crystal	case	method	remark	¹¹⁵In isotropic hyperfine constant [MHz]	anisotropic ¹¹⁵In hyperfine interaction constant b (A∥ = a + 2b) [MHz]
bixbyite In2O3	carbon-for-oxygen substitution next to a gallium-for-indium substitution, charge +3, spin 1/2, on the In site with 6 O at a mean 2.19 Å, about C1 symmetry, nucleus: In with 5 O at 2.06 to 2.17 Å, 3.53 Å from the atom with the most spin	DD-PBE0 on HSE06 geometries	probably depends on the cell's size; the isotropic part lacks core polarization	600	6.65
InP	boron-for-indium substitution next to hydrogen in an interstitial position, charge 0, spin 1/2, about C3v symmetry, nucleus: In with 4 P at 2.54 to 2.55 Å, 2.54 Å from the atom with the most spin, mean of 3 alike	r2SCAN on HSE06 geometries	this charge is never the stable one; the isotropic part lacks core polarization; in a test radical the isotropic part was over 25% off the all-electron value	-75.4	-2.09